interstitial hydrogen near the interface between amorphous Al2O3 and the underlying amorphous SiO2, d = 4.9 Å from interface 2 into a-Al2O3, bonding: 1 O (q = +1), 2 Al (q = -1) by HISS (remark: one site in one model; a metastable level in HSE06; includes a wider rearrangement of the stack; the H stays a proton, with its electrons on the stack's own atoms; not converged with the cell's size; the same calculation in HSE06 missed its lab check) -> E(0/-1) − E_V, with E_V of amorphous Al2O3 2.57 eV